HSE06 on r²SCAN+rVV10 geometries run on polar orthorhombic (Pca21) HfO2 with Al on 6.25% of the cation sites and V on 6.25% of the cation sites, stress-free, one quasi-random Hf28Al2V2O64 cell (remark: not checked against measurements) finished: computed energy gap (counting any defect levels) = 3.3 eV
HSE06 on r²SCAN+rVV10 geometries run on polar orthorhombic (Pca21) ZrO2 with Se on 6.25% of the anion sites, stress-free, Zr32O60Se4 cell, lowest unconstrained path found for polarization reversal in 32 formula units finished: computed energy gap (at the transition state) = 3.2 eV